## antifluorite lithium sulphide (Fm3̄m)
a calculation of masses (PBEsol's bands fitted to HSE06's, without spin-orbit coupling) results
assured density-of-states mass of the electrons in HSE06: 0.84 mₑ

## h-BN (P63/mmc)
a calculation of masses (PBEsol's bands fitted to HSE06's, without spin-orbit coupling) results
assured density-of-states mass of the electrons in HSE06: 2.41 mₑ